DFT results

At the PBEsol ΔSCF on r2SCAN+rVV10 geometries level, an N atom (in a molecule with no bond to the surface; bonded to C and Mo; one of 2 alike) of intact adsorbed Mo(NtBu)2(NMe2)2 on hydroxylated α-cristobalite SiO2(101) (single silanols, 4.9 OH/nm²) (coverage 0.61 × 10¹⁴ cm⁻²) (remark: not checked against measurements) shows a core-level N 1s binding-energy shift (relative to N bonded to C and Mo in gaseous Mo(NtBu)2(NMe2)2) of 0.96 eV. At the PBEsol ΔSCF on r2SCAN+rVV10 geometries level, an N atom (bonded to 2 C and Ta, and to Si of the surface) of intact adsorbed Ta(NMe2)5 on F/Si(100)-(2×1) (1 ML, one F per dimer atom) (coverage 0.85 × 10¹⁴ cm⁻²) (remark: not checked against measurements; at best metastable, as a reacted form is lower) shows a N 1s core-level shift vs. N bonded to 2 C and Ta in gas-phase Ta(NMe2)5, averaged over 5 such atoms of 2.10 eV. At the HSE06 ΔSCF on r2SCAN geometries level, a Si–Li defect pair (SiAl–LiAl) in AlN (charge -1, atom: N with 1 Si at 1.70 Å, 2 Al at 1.86 to 1.87 Å and 1 Li at 2.10 Å, 1.7 Å from the defect) (remark: such values missed their lab check) shows a ΔBE(N 1s) vs. defect-free bulk of -0.74 eV. At the PBEsol ΔSCF on r2SCAN+rVV10 geometries level, an N atom (in C8H21N2Si; bonded to 2 C and Si) of reacted SiH2(NEt2)2 (split into C8H21N2Si (on Cu and O) and H (on Cu)) on clean Cu2O(111) surface (coverage 0.81 × 10¹⁴ cm⁻²) (remark: not checked against measurements; another termination may be more stable; the surface is metastable, as it has a lower form; includes a rearrangement of the slab; other products may be lower) shows a core-level N 1s binding-energy shift relative to N bonded to 2 C and Si in gaseous SiH2(NEt2)2 of 0.30 eV. At the r2SCAN ΔSCF on r2SCAN+rVV10 geometries level, an N atom (in C8H24N4Ta; bonded to 2 C and Ta, and to Hf of the surface) of the adsorbed product of the step O-H* + Ta(NMe2)5 → O-Ta(NMe2)4* + HNMe2 on hydroxylated monoclinic (-111) HfO2 with surface densities of 2.3 × 10¹⁴ cm⁻² terminal OH, 2.3 × 10¹⁴ cm⁻² bridging OH and 2.3 × 10¹⁴ cm⁻² H2O (coverage 0.76 × 10¹⁴ cm⁻²) (remark: not checked against measurements; the product may have lower forms) shows a N 1s core-level shift vs. N bonded to 2 C and Ta in gas-phase Ta(NMe2)5, averaged over 5 such atoms of -0.46 eV, an initial-state part of the N 1s shift relative to N bonded to 2 C and Ta in gaseous Ta(NMe2)5, a mean over 5 such atoms of 0.51 eV and a ΔEFS, final-state part of the N 1s CLS referenced to N bound to 2 C and Ta in gaseous Ta(N(CH3)2)5, mean of 5 such atoms of -0.97 eV. At the r2SCAN ΔSCF on r2SCAN+rVV10 geometries level, an N atom (bonded to H and 2 C, and to Si of the surface; donating an H bond to N) of intact adsorbed HNMe2 on amorphous Si3N4 with surface densities of 4.3 F per nm² and 4.3 NH per nm² (coverage 0.86 × 10¹⁴ cm⁻²) (remark: not checked against measurements; one small patch, and a learned potential made the glass; the surface is metastable, as it has a lower form) shows a N 1s BE shift relative to N bonded to H and 2 C in gaseous HNMe2 of 0.79 eV, an initial-state part of the N 1s shift (relative to N bonded to H and 2 C in gaseous HNMe2) of 2.55 eV and a final-state (screening) part of the N 1s shift (relative to N bonded to H and 2 C in gaseous HNMe2) of -1.76 eV. According to r2SCAN ΔSCF on HSE06 geometries, an N atom (bonded to 3 Si at 1.80 to 1.81 Å; 3.2 Å from the defect's centre; 1.0 Å into the 4H-SiC from the interface at the C face (000-1) of 4H-SiC) at interstitial H (charge -1; 0.2 Å into the amorphous SiO2 from the interface at the C face (000-1) of 4H-SiC) in a stack of N-incorporated SiO2 on the polar surfaces of 4H-SiC (remark: atoms' shifts narrowly missed their lab check; one small model of the interface; atoms move off their sites) has a N 1s binding energy shift with respect to the same atom without the defect of -0.38 eV. According to r2SCAN ΔSCF on r2SCAN+rVV10 geometries, an N atom (in C8H20N2Si; bonded to 2 C and Si) of reacted SiH2(NEt2)2 (split into C8H20N2Si (on Ir) and 2 × H (on Ir)) on bare Ir(111) surface (coverage 0.63 × 10¹⁴ cm⁻²) (remark: not checked against measurements; other products may be lower) has a core-level N 1s binding-energy shift (relative to N bonded to 2 C and Si in gaseous SiH2(NEt2)2, after adding the adsorbate-free surface's work function) of 0.04 eV, an initial-state part of the N 1s shift (relative to N bonded to 2 C and Si in gaseous SiH2(NEt2)2, after adding the adsorbate-free surface's work function) of 2.18 eV and a final-state (screening) part of the N 1s shift (relative to N bonded to 2 C and Si in gaseous SiH2(NEt2)2, after adding the adsorbate-free surface's work function) of -2.14 eV.